Computed values

Q: What does r2SCAN+rVV10 give for ZrO<sub>2</sub>(110) [Fm-3m] (distorted by relaxation) on a Nb(110) [Im-3m] substrate (remark: this method missed its lab check)?
A: The bulk static ε<sub>r</sub> of the film material along the surface normal is 37.8 and the bulk-crystal electronic permittivity of the film material in the film's out-of-plane direction is 5.33.

Task: estimate the r2SCAN+rVV10 result for La<sub>2</sub>O<sub>3</sub>(0001) [P-3m1] on an Au(100) [Fm-3m] substrate (remark: this method missed its lab check).
Answer: bulk static ε<sub>r</sub> of the film material along the surface normal 24.9 and bulk-crystal electronic permittivity of the film material in the film's out-of-plane direction 4.42

Task: estimate the r2SCAN+rVV10 result for Fm-3m CaF2(111) on graphene (remark: this method missed its lab check).
Answer: bulk static ε<sub>r</sub> of the film material along the surface normal 7.05 and bulk-crystal electronic permittivity of the film material in the film's out-of-plane direction 2.20

Task: estimate the r2SCAN+rVV10 result for LaOBr(001) [P4/nmm] on an IrO<sub>2</sub>(110) [P4<sub>2</sub>/mnm] substrate (remark: this method missed its lab check).
Answer: bulk static ε<sub>r</sub> of the film material along the surface normal 11.1 and bulk-crystal electronic permittivity of the film material in the film's out-of-plane direction 4.27

Q: What does r2SCAN+rVV10 give for R-3c LaAlO3(01-12) on Fm-3m Ir(100) (remark: this method missed its lab check)?
A: The bulk static ε<sub>r</sub> of the film material along the surface normal is 25.7 and the bulk-crystal electronic permittivity of the film material in the film's out-of-plane direction is 4.44.

Task: estimate the r2SCAN+rVV10 result for LaOF(001) [P4/nmm] on an Au(100) [Fm-3m] substrate (remark: this method missed its lab check).
Answer: bulk static ε<sub>r</sub> of the film material along the surface normal 10.7 and bulk-crystal electronic permittivity of the film material in the film's out-of-plane direction 3.15